First-principles data

formula, case, theory, shortest Cl–Sc interatomic distance [Å], shortest Cl–Al interatomic distance [Å], QTAIM (Bader) atomic charge of the Cl solute [e], "Δδ_n (normal expansion, relative to clean GB) [Å]"
Cl substituting for Al at the Σ3 (112)[1-10] symmetric tilt grain boundary in L12 Al3Sc, 0.61 solute atoms per nm², r2SCAN, 2.65, 2.78, -0.94, 0.05